First-principles data

DFT (LDA) run on PtAg3 [No. 221], under biaxial strain of +2% in the (111) plane (remark: doubtful) finished: average vF = 8.957 10⁵ m/s